{"formula": "(11-20) ScAgGe surface", "sg": "P-6m2", "case": "8.6 Å film", "xc": "DFT-HSE06", "calculated Eg [eV]": 0.00}
{"formula": "SnGe3", "sg": "Cmcm", "case": "(001) surface, 6.3 Å film, hydrogen-capped", "xc": "vdW-DF3-opt1", "calculated Eg [eV]": 0.91}
{"formula": "VSn₂Se₆", "sg": "R-3", "case": "two-dimensional structure, 2 layers", "xc": "PBEsol+DMFT", "remark": "not the ground state", "calculated Eg [eV]": 0.00}
{"formula": "(110) La₃Zn₂ surface", "sg": "I4/mmm", "case": "7.9 Å film", "xc": "DFT-HSE06", "calculated Eg [eV]": 0.00}